Simulation summary

Calculations on the reaction H* + H* → H2(g) (recombinative desorption) with one atom from each of two neighbouring top atoms that aren't dimerised (GeH-H and GeH-H) on H-terminated Ge(001)-(2×1) under +1.5% in-plane strain (2.64 nm² slab cell) with rev-vdW-DF2//r2SCAN+rVV10 (remark: r2SCAN+rVV10 missed its lab check on barriers; a lower path may exist) yield an energy barrier of 1.80 eV and an E_a,rev (from adsorbed products) of 1.93 eV.